Simulation summary

At the BEEF-vdW on rev-vdW-DF2 geometries level, an ordered monolayer of the amine C6H7N (R-NH2 → RNH2*, R = phenyl) on bare tetragonal SrTiO3(001), SrO-ended (remark: not checked against measurements; a small difference, which magnifies errors; at one density or more, protons moved, so the layer isn't quite the equation's product) shows an incremental reaction energy per added molecule (2.20 → 3.30 nm⁻², negative if exothermic) of -0.6 eV and an incremental reaction energy per added molecule (3.30 → 4.95 nm⁻², negative if exothermic) of -0.3 eV.

At the r2SCAN+rVV10 level, a Cl atom (in Cl5Mo; bonded to Mo; accepting an H bond from O; one of 5 alike) of reacted MoCl5 (turned into Cl5HMoO (with OH from the slab, with no bond to the surface)) on hydroxylated α-Al2O3(0001), with 15.3 bridging OH per nm² (coverage 0.73 per nm²) (remark: other products may be lower) shows a d(Cl–Mo) of 2.36 Å, a H···A distance as acceptor A in O–H···A of 2.12 Å and a vertical position with respect to the top non-H surface atom prior to adsorption of 2.9 Å.

At the LDA level, parallel AbC BcA-stacked bilayer PbBr$_{2}$ (CdI$_{2}$-type) (anion positions in capital letters, lowest atomic plane first) (remark: not checked against measurements) shows an E − E(AbC AbC) of 2.44 meV per unit cell, a vdW gap d$_{vdW}$ (atomic plane to atomic plane) of 2.802 Å, an ω$_{shear}$ (rigid layers) of 13.8 cm^-1 and a layer-breathing phonon frequency with the layers treated as rigid of 24.2 cm^-1.

At the HISS level, an Al vacancy near the interface of pseudomorphic Al0.5Ga0.5N on GaN(0001) (3.5 Å into the Al0.5Ga0.5N from interface 2, the N face, (000-1), of GaN against Al0.5Ga0.5N, at a site bonded to 4 N, Fermi level at the VBM of GaN, against fcc Al) (remark: one site in one model; a hybrid's energy for a metal is a doubtful reference; not checked against measurements) shows a formation energy of the 0 charge state of 10.04 eV, a formation energy of the -1 charge state of 11.55 eV, a formation energy of the -2 charge state of 13.70 eV and a formation energy of the -3 charge state of 16.19 eV.